Simulation summary

We ran PBE+U on barium monoferrite (Cm) and found that its max. atomic spin moment ms is 4.140 μ_B. Measurements on BaFe2O4 (Cmc21) find an ordered moment of 4.58 μB (for Fe). When demicheleite-(Br) (BiSBr) (Pnma) (-3% biaxial strain in the (100) plane) is calculated with PBE+D3(BJ), the static dielectric constant κ is 29.